Relaxed structures from a DFT study of Ag on Ge's site in Ge (Fd-3m)

They can include metastable forms and reference structures, such as a clean host or a free molecule. Learned potentials proposed many of the starting structures, and made any amorphous part.

A periodic cell (AgGe255, charge +1, net moment 2 μB), relaxed in r2SCAN:
256
Lattice="-11.352 11.352 11.352 11.352 -11.352 11.352 11.352 11.352 -11.352" pbc="T T T"
Ge 11.335 11.335 -8.51
Ge 12.77 7.093 -7.095
Ge 9.925 9.913 -7.08
Ge 8.518 5.675 -5.676
Ge 14.189 5.674 -5.675
Ge 5.676 8.515 -5.677
Ge 11.354 8.502 -5.667
Ge 8.512 11.35 -5.676
Ge 12.769 4.257 -4.256
Ge 4.257 7.096 -4.256
Ge 9.931 7.088 -4.25
Ge 7.093 9.932 -4.254
Ge 4.25 12.77 -4.25
Ge 9.931 12.77 -4.258
Ge 7.095 15.606 -4.259
Ge 4.261 18.441 -4.259
Ge 8.515 2.838 -2.837
Ge 14.187 2.839 -2.837
Ge 5.685 5.681 -2.843
Ge 11.353 5.673 -2.834
Ge 17.021 5.679 -2.835
Ge 2.843 8.524 -2.843
Ge 8.518 8.516 -2.839
Ge 5.678 11.357 -2.838
Ge 2.834 14.192 -2.834
Ge 2.84 19.859 -2.836
Ge 12.772 1.418 -1.419
Ge 18.451 1.42 -1.408
Ge 4.268 4.257 -1.428
Ge 9.933 4.256 -1.417
Ge 15.605 4.258 -1.417
Ge 7.1 7.097 -1.419
Ge 12.768 7.097 -1.419
Ge 4.259 9.94 -1.419
Ge 9.934 9.935 -1.418
Ge 1.417 12.771 -1.417
Ge 7.097 12.773 -1.419
Ge 4.258 15.607 -1.418
Ge 1.419 18.444 -1.417
Ge 8.516 -0.003 0
Ge 14.187 -0.001 0.001
Ge 5.679 2.836 -0.002
Ge 11.351 2.837 0
Ge 17.024 2.839 0.002
Ge 2.858 5.697 -0.019
Ge 8.516 5.677 0.001
Ge 14.186 5.679 0
Ge 5.687 8.526 -0.008
Ge 11.352 8.516 0.001
Ge 2.839 11.355 0.001
Ge 8.517 11.356 -0.002
Ge -0.001 14.19 0
Ge 5.678 14.19 0
Ge 2.84 17.025 0
Ge 0.001 19.862 0.002
Ge 1.419 -1.421 1.42
Ge 12.77 -1.42 1.42
Ge 4.266 1.409 1.414
Ge 9.933 1.419 1.418
Ge 15.606 1.418 1.42
Ge 21.254 1.389 1.442
Ge 1.46 4.306 1.411
Ge 7.1 4.255 1.416
Ge 12.772 4.258 1.419
Ge 4.277 7.115 1.425
Ge 9.935 7.097 1.42
Ge 1.417 9.938 1.417
Ge 7.102 9.94 1.423
Ge -1.419 12.772 1.418
Ge 4.259 12.774 1.42
Ge 1.42 15.61 1.419
Ge -1.42 18.445 1.419
Ge 8.518 -2.841 2.84
Ge 14.187 -2.84 2.839
Ge 5.683 -0.006 2.841
Ge 11.354 0.003 2.836
Ge 17.021 -0.003 2.84
Ge 2.825 2.825 2.816
Ge 8.516 2.837 2.838
Ge 14.188 2.838 2.838
Ge 19.849 2.821 2.843
Ge -0.016 5.668 2.821
Ge 5.678 5.673 2.832
Ge 11.35 5.676 2.839
Ge 17.022 5.678 2.839
Ge 2.835 8.516 2.833
Ge 8.515 8.515 2.838
Ge -0.001 11.355 2.838
Ge 5.677 11.353 2.839
Ge -2.835 14.193 2.835
Ge 2.839 14.188 2.84
Ge 0 17.026 2.838
Ge -2.842 19.858 2.84
Ge 2.839 19.861 2.839
Ge 1.408 1.414 4.248
Ge -1.426 4.247 4.249
Ge 7.093 -4.256 4.257
Ge 12.77 -4.259 4.26
Ge 4.256 -1.419 4.255
Ge 9.932 -1.413 4.251
Ge 15.602 -1.422 4.261
Ge 7.098 1.418 4.256
Ge 12.77 1.421 4.256
Ge 18.426 1.412 4.272
Ge 4.256 4.263 4.252
Ge 9.935 4.256 4.257
Ge 15.606 4.256 4.257
Ge 1.424 7.097 4.254
Ge 7.098 7.097 4.26
Ge 12.773 7.095 4.258
Ge -1.42 9.937 4.257
Ge 4.259 9.937 4.26
Ge 9.934 9.936 4.263
Ge -4.251 12.771 4.251
Ge 1.418 12.774 4.258
Ge 7.099 12.773 4.263
Ge -1.418 15.609 4.256
Ge 4.258 15.612 4.26
Ge -4.261 18.441 4.261
Ge 8.515 -5.677 5.679
Ge 14.189 -5.677 5.68
Ge 5.676 -2.839 5.677
Ge 11.356 -2.827 5.668
Ge 2.836 -0.001 5.672
Ge 8.517 0 5.677
Ge 14.189 0.004 5.676
Ge -0.003 2.836 5.672
Ge 5.673 2.83 5.671
Ge 11.352 2.838 5.676
Ge 17.016 2.841 5.686
Ge -2.84 5.675 5.673
Ge 2.831 5.67 5.671
Ge 8.514 5.673 5.675
Ge 14.187 5.675 5.677
Ge -5.678 8.515 5.677
Ge -0.008 8.514 5.673
Ge 5.674 8.512 5.675
Ge 11.348 8.513 5.678
Ge -2.838 11.356 5.677
Ge 2.835 11.353 5.676
Ge 8.517 11.354 5.685
Ge -5.665 14.195 5.667
Ge 0 14.191 5.677
Ge 5.676 14.186 5.68
Ge 7.094 -7.087 7.101
Ge 12.77 -7.097 7.105
Ge 4.251 -4.253 7.093
Ge 9.926 -4.237 7.081
Ge 1.416 -1.418 7.092
Ge 7.091 -1.413 7.092
Ge 12.77 -1.414 7.093
Ge 4.252 1.42 7.093
Ge 9.934 1.421 7.095
Ge 1.415 4.254 7.094
Ge 7.093 4.259 7.093
Ge 12.77 4.256 7.096
Ge -1.419 7.091 7.093
Ge 4.257 7.096 7.095
Ge 9.933 7.095 7.098
Ge -4.251 9.929 7.092
Ge 1.421 9.932 7.094
Ge 7.097 9.936 7.1
Ge -7.074 12.765 7.08
Ge -1.418 12.772 7.095
Ge 4.257 12.772 7.099
Ge -4.252 15.608 7.093
Ge 8.525 -8.506 8.537
Ge 11.345 -5.659 8.506
Ge 2.835 -2.835 8.515
Ge 8.51 -2.832 8.514
Ge -0.001 0.001 8.513
Ge 5.673 0.003 8.514
Ge 11.351 0.002 8.515
Ge -2.837 2.838 8.513
Ge 2.837 2.839 8.513
Ge 8.512 2.835 8.512
Ge -5.674 5.673 8.515
Ge 0.001 5.675 8.513
Ge 5.674 5.672 8.512
Ge 11.352 5.674 8.514
Ge -2.836 8.511 8.514
Ge 2.834 8.512 8.513
Ge 8.514 8.513 8.516
Ge -5.67 11.348 8.513
Ge -0.003 11.351 8.513
Ge 5.675 11.352 8.516
Ge -8.498 14.181 8.506
Ge 9.912 -7.023 9.94
Ge 7.065 -4.227 9.927
Ge 12.772 -4.244 9.924
Ge 4.244 -1.407 9.93
Ge 9.93 -1.414 9.933
Ge 1.416 1.422 9.931
Ge 7.092 1.421 9.933
Ge -1.416 4.254 9.931
Ge 4.255 4.256 9.935
Ge 9.931 4.258 9.932
Ge -4.245 7.082 9.93
Ge 1.418 7.094 9.934
Ge 7.094 7.095 9.934
Ge -7.065 9.902 9.926
Ge -1.417 9.93 9.933
Ge 4.256 9.932 9.935
Ge 9.934 9.937 9.942
Ge -9.862 12.746 9.937
Ge -4.253 12.768 9.932
Ag 11.341 -8.529 11.339
Ge 8.48 -5.646 11.349
Ge 5.662 8.5 11.349
Ge -8.483 11.317 11.348
Ge 5.657 -2.819 11.357
Ge 11.35 -2.835 11.35
Ge 2.831 0.008 11.355
Ge 8.511 0.003 11.352
Ge -0.001 2.837 11.353
Ge 5.675 2.839 11.353
Ge -2.831 5.669 11.355
Ge 2.833 5.671 11.351
Ge 8.512 5.674 11.352
Ge -5.657 8.494 11.357
Ge 0 8.513 11.353
Ge 8.495 11.333 11.366
Ge 7.092 -7.094 12.773
Ge 4.253 -4.254 12.772
Ge 9.921 -4.246 12.767
Ge 1.416 -1.417 12.772
Ge 7.089 -1.413 12.771
Ge -1.418 1.42 12.774
Ge 4.254 1.422 12.772
Ge -4.255 4.255 12.772
Ge 1.416 4.255 12.774
Ge 7.094 4.256 12.771
Ge -7.093 7.091 12.772
Ge -1.417 7.093 12.771
Ge 4.248 7.086 12.775
Ge -4.252 9.928 12.771
Ge 7.074 9.912 12.781
Ge 2.834 -2.835 14.192
Ge 8.507 -2.829 14.194
Ge -0.001 0.001 14.192
Ge 5.673 0.006 14.192
Ge -2.838 2.838 14.192
Ge 2.836 2.838 14.193
Ge -5.674 5.672 14.192
Ge -0.001 5.675 14.192
Ge 5.673 5.674 14.19
Ge 7.094 -4.258 15.607
Ge 4.258 -1.42 15.608
Ge 1.418 1.42 15.612
Ge -1.418 4.256 15.612
Ge 4.255 4.256 15.611
Ge 2.837 0.001 17.03
Ge 0.001 2.839 17.033
Ge 1.427 -1.422 18.45
Ge -1.41 1.427 18.465
Ge 0.01 0.007 19.885

A periodic cell (AgGe255, charge -1, net moment 2 μB), relaxed in r2SCAN:
256
Lattice="-11.352 11.352 11.352 11.352 -11.352 11.352 11.352 11.352 -11.352" pbc="T T T"
Ge 7.095 7.096 -7.095
Ge 12.769 7.105 -7.102
Ge 9.936 9.944 -7.106
Ge 8.519 5.678 -5.679
Ge 14.184 5.681 -5.683
Ge 5.673 8.512 -5.674
Ge 11.348 8.519 -5.681
Ge 8.508 11.353 -5.683
Ge 12.769 4.259 -4.261
Ge 4.258 7.091 -4.253
Ge 9.935 7.098 -4.259
Ge 15.601 7.099 -4.26
Ge 7.095 9.934 -4.258
Ge 4.24 12.77 -4.241
Ge 14.187 2.84 -2.84
Ge 19.834 2.853 -2.845
Ge 5.688 5.677 -2.838
Ge 11.352 5.677 -2.839
Ge 17.018 5.679 -2.841
Ge 2.832 8.5 -2.829
Ge 8.519 8.518 -2.84
Ge 5.672 11.35 -2.837
Ge 2.827 14.191 -2.827
Ge 7.098 1.419 -1.419
Ge 12.77 1.418 -1.419
Ge 1.49 1.451 -1.401
Ge 4.267 4.263 -1.424
Ge 9.933 4.257 -1.419
Ge 15.605 4.257 -1.418
Ge 1.421 7.069 -1.409
Ge 7.103 7.1 -1.421
Ge 12.769 7.099 -1.421
Ge 4.258 9.927 -1.418
Ge 9.937 9.939 -1.422
Ge 1.415 12.767 -1.412
Ge 7.095 12.772 -1.421
Ge 4.257 15.611 -1.418
Ge 1.419 18.458 -1.415
Ge 14.187 -0.002 0.001
Ge 19.822 -0.02 0.027
Ag -0.001 2.831 0.011
Ge 5.679 2.839 0
Ge 11.352 2.838 0
Ge 17.025 2.837 0.001
Ge 2.882 5.696 0.022
Ge 8.517 5.678 0.002
Ge 14.187 5.678 -0.001
Ge 0 8.498 0
Ge 5.703 8.535 0.001
Ge 11.352 8.519 0
Ge 2.839 11.347 0.002
Ge 8.524 11.363 -0.001
Ge 0 14.19 0.001
Ge 5.676 14.19 0
Ge 2.839 17.034 -0.001
Ge -0.001 19.883 0
Ge 1.414 -1.386 1.409
Ge 7.102 -1.423 1.421
Ge 4.263 1.416 1.422
Ge 9.933 1.418 1.42
Ge 15.605 1.418 1.42
Ge 21.202 1.444 1.389
Ge 1.493 4.242 1.384
Ge 7.098 4.257 1.42
Ge 12.77 4.258 1.42
Ge 18.438 4.258 1.427
Ge 4.295 7.121 1.418
Ge 9.935 7.099 1.421
Ge 15.601 7.099 1.421
Ge 1.42 9.923 1.417
Ge 7.112 9.949 1.42
Ge 4.257 12.769 1.419
Ge 1.416 15.614 1.414
Ge 2.829 -2.82 2.827
Ge 8.518 -2.842 2.841
Ge 19.86 -2.832 2.837
Ge -0.041 0.04 2.797
Ge 5.685 0.001 2.837
Ge 11.352 -0.002 2.84
Ge 17.016 -0.006 2.844
Ge 8.517 2.839 2.841
Ge 14.187 2.837 2.84
Ge 2.87 2.862 2.845
Ge 0.034 5.637 2.799
Ge 5.686 5.681 2.843
Ge 11.351 5.677 2.839
Ge 17.017 5.675 2.838
Ge -2.831 8.499 2.829
Ge 2.843 8.507 2.837
Ge 8.52 8.521 2.843
Ge 0.001 11.345 2.833
Ge 5.68 11.353 2.84
Ge -2.828 14.191 2.827
Ge 2.83 14.189 2.829
Ge -0.001 17.035 2.833
Ge 19.825 2.81 2.855
Ge 1.414 1.429 4.223
Ge -1.418 4.245 4.225
Ge 1.415 7.084 4.246
Ge -4.241 12.77 4.242
Ge 4.243 15.611 4.245
Ge 7.095 -4.258 4.26
Ge 12.769 -4.264 4.266
Ge 4.256 -1.414 4.252
Ge 9.935 -1.422 4.26
Ge 15.599 -1.423 4.261
Ge 7.102 1.417 4.261
Ge 12.769 1.418 4.261
Ge 18.409 1.42 4.282
Ge 4.288 4.255 4.276
Ge 9.935 4.259 4.261
Ge 15.601 4.259 4.262
Ge 7.104 7.099 4.261
Ge 12.768 7.098 4.26
Ge -1.418 9.924 4.251
Ge 4.257 9.932 4.257
Ge 9.934 9.939 4.266
Ge 1.416 12.768 4.252
Ge 7.095 12.772 4.264
Ge -1.415 15.612 4.251
Ge 8.51 -5.679 5.685
Ge 14.184 -5.685 5.69
Ge 5.673 -2.836 5.674
Ge 11.349 -2.843 5.682
Ge 2.829 0.011 5.658
Ge 8.518 -0.002 5.68
Ge 14.183 -0.004 5.683
Ge -0.001 2.838 5.659
Ge 5.698 2.839 5.692
Ge 11.352 2.838 5.681
Ge 17.001 2.837 5.696
Ge -2.83 5.665 5.659
Ge 2.842 5.674 5.669
Ge 8.52 5.681 5.683
Ge 14.185 5.678 5.68
Ge -5.673 8.512 5.674
Ge 0.003 8.509 5.671
Ge 5.679 8.516 5.678
Ge 11.355 8.519 5.682
Ge -2.832 11.348 5.669
Ge 2.833 11.35 5.673
Ge 8.52 11.361 5.691
Ge -5.651 14.189 5.657
Ge 0 14.19 5.672
Ge 5.655 14.19 5.661
Ge 12.772 -7.104 7.122
Ge 9.937 -4.268 7.106
Ge 1.418 -1.412 7.084
Ge 7.095 -1.421 7.096
Ge 12.769 -1.427 7.102
Ge -1.42 1.422 7.084
Ge 4.256 1.419 7.087
Ge 9.936 1.416 7.101
Ge -4.257 4.256 7.088
Ge 1.419 4.254 7.084
Ge 7.109 4.258 7.108
Ge 12.767 4.26 7.101
Ge -7.095 7.097 7.096
Ge -1.418 7.088 7.085
Ge 4.257 7.094 7.093
Ge 9.934 7.104 7.102
Ge -4.249 9.929 7.091
Ge 1.416 9.93 7.092
Ge 7.094 9.937 7.1
Ge -7.059 12.773 7.072
Ge -1.417 12.769 7.091
Ge 4.249 12.769 7.091
Ge -4.249 15.611 7.09
Ge 7.065 15.606 7.078
Ge 2.832 -2.831 8.509
Ge 8.51 -2.846 8.517
Ge -0.001 0.005 8.506
Ge 5.672 0.001 8.511
Ge 11.351 -0.007 8.519
Ge -2.839 2.837 8.508
Ge 2.839 2.839 8.508
Ge 8.523 2.837 8.524
Ge -5.672 5.675 8.511
Ge 0.001 5.671 8.507
Ge 5.679 5.678 8.515
Ge 11.353 5.683 8.519
Ge -8.51 8.521 8.516
Ge -2.832 8.507 8.509
Ge 2.833 8.51 8.512
Ge 8.521 8.53 8.524
Ge -5.666 11.347 8.509
Ge 0 11.351 8.513
Ge 5.665 11.352 8.514
Ge -8.473 14.17 8.498
Ge -2.835 14.188 8.512
Ge 11.325 -5.712 8.551
Ge 7.066 -4.24 9.936
Ge 4.243 -1.407 9.931
Ge 9.933 -1.429 9.936
Ge 1.416 1.424 9.928
Ge 7.094 1.417 9.933
Ge -1.416 4.252 9.928
Ge 4.257 4.256 9.931
Ge 9.936 4.261 9.939
Ge -4.243 7.082 9.932
Ge 1.415 7.089 9.93
Ge 7.095 7.102 9.934
Ge -7.065 9.915 9.935
Ge -1.417 9.929 9.931
Ge 4.249 9.928 9.931
Ge 9.932 9.963 9.945
Ge 7.086 12.763 9.932
Ge 9.868 -7.116 9.954
Ge 8.482 -5.668 11.337
Ge -8.482 11.344 11.33
Ge 5.655 -2.823 11.352
Ge 2.83 0.009 11.353
Ge 8.513 -0.005 11.35
Ge 0 2.838 11.352
Ge 5.676 2.838 11.352
Ge -2.83 5.667 11.353
Ge 2.827 5.664 11.351
Ge 8.513 5.682 11.354
Ge -5.654 8.498 11.351
Ge 0 8.509 11.352
Ge 5.648 8.493 11.353
Ge -2.835 11.349 11.351
Ge 9.936 -4.285 12.764
Ge 1.416 -1.413 12.774
Ge 7.095 -1.426 12.771
Ge -1.415 1.425 12.775
Ge 4.257 1.419 12.773
Ge 9.936 1.415 12.765
Ge -4.257 4.257 12.773
Ge 1.415 4.25 12.775
Ge 7.095 4.259 12.77
Ge -7.096 7.103 12.771
Ge -1.416 7.089 12.774
Ge 4.239 7.078 12.772
Ge 9.932 7.106 12.768
Ge 1.417 9.929 12.772
Ge 7.056 9.906 12.77
Ge 2.833 -2.834 14.192
Ge 0.001 0.005 14.197
Ge 5.679 -0.002 14.189
Ge -2.839 2.84 14.196
Ge 2.838 2.836 14.196
Ge -5.68 5.679 14.189
Ge -0.001 5.671 14.197
Ge 5.672 5.675 14.192
Ge 2.831 8.507 14.194
Ge 7.095 -4.262 15.605
Ge 4.257 -1.418 15.611
Ge 1.419 1.422 15.62
Ge -1.419 4.254 15.62
Ge 4.257 4.256 15.615
Ge 2.843 0.002 17.036
Ge 0 2.838 17.045
Ge 1.415 -1.408 18.459
Ge -1.417 1.426 18.475
Ge 0.032 0.038 19.905

A periodic cell (AgGe255, charge +1), relaxed in r2SCAN:
256
Lattice="-11.352 11.352 11.352 11.352 -11.352 11.352 11.352 11.352 -11.352" pbc="T T T"
Ge 12.767 7.106 -7.107
Ge 9.925 9.966 -7.127
Ge 5.675 8.515 -5.677
Ge 11.353 8.538 -5.699
Ge 8.509 11.361 -5.684
Ge 4.261 7.091 -4.252
Ge 9.934 7.111 -4.273
Ge 15.591 7.103 -4.265
Ge 7.093 9.934 -4.259
Ge 7.093 15.607 -4.262
Ge 5.709 5.687 -2.848
Ge 11.353 5.687 -2.849
Ge 17.002 5.68 -2.842
Ge 2.837 8.501 -2.831
Ge 8.525 8.525 -2.844
Ge 5.674 11.352 -2.838
Ge 2.829 14.192 -2.828
Ge 8.511 14.189 -2.841
Ge 1.55 1.451 -1.387
Ge 4.3 4.268 -1.43
Ge 9.937 4.262 -1.424
Ge 15.589 4.258 -1.42
Ge 1.42 7.071 -1.404
Ge 7.114 7.105 -1.421
Ge 12.764 7.103 -1.422
Ge 4.258 9.927 -1.417
Ge 9.938 9.942 -1.421
Ge 1.416 12.767 -1.413
Ge 7.094 12.771 -1.419
Ge 4.257 15.609 -1.418
Ge 1.42 18.454 -1.414
Ag -0.001 2.838 0.001
Ge 5.699 2.838 0
Ge 11.351 2.838 0
Ge 17.004 2.838 0
Ge 2.9 5.697 -0.001
Ge 8.526 5.682 0.001
Ge 14.177 5.682 0
Ge -0.001 8.502 0
Ge 5.704 8.531 -0.005
Ge 11.351 8.522 0
Ge 2.84 11.348 0.001
Ge 8.522 11.361 -0.002
Ge -0.001 14.19 0
Ge 5.675 14.19 0
Ge 2.84 17.031 0
Ge -0.001 19.878 0
Ge 1.42 -1.395 1.405
Ge 4.3 1.408 1.43
Ge 9.937 1.413 1.425
Ge 15.589 1.417 1.421
Ge 21.153 1.45 1.388
Ge 1.55 4.225 1.388
Ge 7.114 4.258 1.421
Ge 12.766 4.262 1.425
Ge 18.403 4.268 1.43
Ge 4.304 7.118 1.427
Ge 9.939 7.103 1.423
Ge 15.589 7.105 1.422
Ge 1.42 9.926 1.415
Ge 7.111 9.947 1.424
Ge 4.257 12.771 1.419
Ge 1.416 15.613 1.414
Ge 2.837 -2.825 2.832
Ge 19.861 -2.83 2.829
Ge 5.708 -0.011 2.849
Ge 11.353 -0.011 2.849
Ge 17.002 -0.004 2.843
Ge -0.014 0.066 2.772
Ge 8.526 2.838 2.844
Ge 14.177 2.838 2.844
Ge 0.013 5.61 2.772
Ge 5.701 5.68 2.843
Ge 11.349 5.687 2.849
Ge 16.994 5.687 2.849
Ge 2.842 8.506 2.829
Ge 8.523 8.523 2.844
Ge -0.001 11.346 2.83
Ge 5.677 11.352 2.839
Ge -2.83 14.192 2.829
Ge 2.829 14.188 2.829
Ge 8.511 14.191 2.842
Ge 0 17.034 2.83
Ge 2.9 2.837 2.859
Ge 19.802 2.839 2.859
Ge 1.42 1.433 4.234
Ge -1.421 4.243 4.234
Ge 1.426 7.062 4.225
Ge -1.416 9.921 4.245
Ge -4.241 12.766 4.244
Ge 1.413 12.769 4.248
Ge -1.414 15.611 4.248
Ge 4.24 15.614 4.244
Ge 7.093 -4.258 4.26
Ge 12.767 -4.269 4.269
Ge 18.445 -4.255 4.256
Ge 4.261 -1.415 4.253
Ge 9.934 -1.435 4.274
Ge 15.591 -1.427 4.266
Ge 7.114 1.416 4.267
Ge 12.764 1.415 4.266
Ge 18.399 1.411 4.28
Ge 4.304 4.265 4.28
Ge 9.939 4.261 4.266
Ge 15.589 4.26 4.267
Ge 7.112 7.103 4.266
Ge 12.769 7.111 4.274
Ge 4.257 9.931 4.256
Ge 9.936 9.945 4.269
Ge 7.093 12.773 4.263
Ge 8.509 -5.685 5.685
Ge 14.189 -5.683 5.69
Ge 11.353 -2.862 5.7
Ge 5.675 -2.839 5.678
Ge 2.837 0.006 5.663
Ge 8.525 -0.007 5.688
Ge 14.18 -0.005 5.685
Ge -0.001 2.838 5.665
Ge 5.704 2.832 5.693
Ge 11.351 2.838 5.685
Ge 16.999 2.843 5.693
Ge -2.838 5.669 5.663
Ge 2.842 5.667 5.668
Ge 8.523 5.681 5.685
Ge 14.177 5.683 5.688
Ge -5.676 8.515 5.678
Ge -0.003 8.49 5.653
Ge 5.676 8.513 5.675
Ge 11.349 8.538 5.7
Ge -2.829 11.347 5.667
Ge 2.825 11.345 5.665
Ge 8.514 11.358 5.69
Ge -5.648 14.195 5.659
Ge -0.001 14.19 5.668
Ge 5.647 14.184 5.659
Ge -2.827 17.035 5.665
Ge 2.828 17.033 5.667
Ge 12.772 -7.109 7.119
Ge 9.925 -4.29 7.128
Ge 1.415 -1.407 7.084
Ge 7.093 -1.421 7.097
Ge 12.767 -1.43 7.107
Ge -1.421 1.424 7.088
Ge 4.258 1.421 7.089
Ge 9.938 1.417 7.105
Ge 15.592 1.414 7.109
Ge 1.42 4.252 7.088
Ge 7.111 4.262 7.109
Ge 12.765 4.259 7.105
Ge -7.095 7.097 7.097
Ge -1.416 7.083 7.084
Ge 4.257 7.094 7.093
Ge 9.936 7.106 7.107
Ge -4.24 9.925 7.087
Ge 1.417 9.917 7.079
Ge 7.09 9.937 7.1
Ge -7.048 12.763 7.072
Ge -1.413 12.767 7.087
Ge 4.237 12.768 7.086
Ge -4.238 15.612 7.086
Ge 1.412 15.613 7.087
Ge 7.047 15.617 7.072
Ge 2.828 -2.829 8.509
Ge 8.509 -2.846 8.524
Ge 0 0.008 8.508
Ge 5.674 0 8.514
Ge 11.352 -0.006 8.522
Ge 2.84 2.839 8.511
Ge 8.522 2.836 8.524
Ge -5.675 5.676 8.514
Ge -0.001 5.668 8.508
Ge 5.677 5.676 8.514
Ge 11.351 5.682 8.522
Ge -8.51 8.522 8.524
Ge -2.829 8.505 8.509
Ge 2.825 8.503 8.508
Ge 8.514 8.527 8.521
Ge -5.651 11.348 8.51
Ge -0.003 11.341 8.503
Ge 5.642 11.341 8.504
Ge -8.452 14.191 8.494
Ge -2.826 14.19 8.508
Ge 2.825 14.19 8.508
Ge 8.45 14.189 8.494
Ge 11.338 -5.742 8.581
Ge 7.047 -4.234 9.925
Ge 4.24 -1.405 9.929
Ge 9.931 -1.426 9.938
Ge 1.416 1.425 9.929
Ge 7.094 1.419 9.934
Ge -1.418 4.251 9.929
Ge 4.257 4.256 9.933
Ge 9.934 4.261 9.939
Ge -4.241 7.081 9.929
Ge 1.413 7.086 9.931
Ge 7.093 7.101 9.935
Ge -7.048 9.91 9.925
Ge -1.413 9.925 9.93
Ge 4.237 9.923 9.931
Ge 9.931 9.956 9.948
Ge -4.238 12.769 9.932
Ge 1.414 12.765 9.928
Ge 7.051 12.76 9.922
Ge 9.801 -7.127 9.965
Ge 5.647 8.497 11.347
Ge 8.45 -5.656 11.354
Ge 5.647 -2.821 11.358
Ge 2.829 0.009 11.355
Ge 8.511 -0.004 11.352
Ge -0.001 2.838 11.352
Ge 5.675 2.838 11.352
Ge -2.83 5.666 11.355
Ge 2.829 5.666 11.35
Ge 8.511 5.679 11.353
Ge -5.648 8.497 11.358
Ge -0.001 8.506 11.352
Ge -8.452 11.331 11.354
Ge -2.826 11.346 11.352
Ge 2.825 11.346 11.353
Ge 8.45 11.331 11.351
Ge 9.931 -4.281 12.757
Ge 1.413 -1.41 12.774
Ge 7.093 -1.425 12.769
Ge -1.418 1.425 12.775
Ge 4.257 1.419 12.772
Ge 9.934 1.415 12.766
Ge -4.258 4.256 12.772
Ge 1.416 4.251 12.775
Ge 7.094 4.257 12.771
Ge -7.094 7.101 12.769
Ge -1.414 7.086 12.774
Ge 4.24 7.081 12.776
Ge 9.931 7.102 12.766
Ge -4.238 9.923 12.774
Ge 1.412 9.925 12.775
Ge 7.047 9.91 12.779
Ge 8.514 -2.852 14.184
Ge 2.825 -2.827 14.197
Ge -0.001 0.008 14.196
Ge 5.677 0 14.191
Ge 2.84 2.837 14.194
Ge -5.678 5.676 14.191
Ge 0 5.668 14.196
Ge 5.674 5.676 14.191
Ge -2.827 8.503 14.197
Ge 2.828 8.505 14.196
Ge 7.09 -4.261 15.605
Ge 4.257 -1.418 15.612
Ge 1.42 1.424 15.616
Ge -1.421 4.252 15.616
Ge 4.258 4.255 15.615
Ge 2.842 0.009 17.037
Ge -0.001 2.838 17.04
Ge 1.426 -1.386 18.48
Ge -1.421 1.433 18.471
Ge 0.013 0.066 19.932
